Simulation summary

| Compound | Space group | System | Theory | Enthalpy of formation [eV atom⁻¹] |
|---|---|---|---|---|
| Mn2NiPdAl4 | Pmmm | periodic 1/1 multilayer | BEEF-vdW | -0.52 |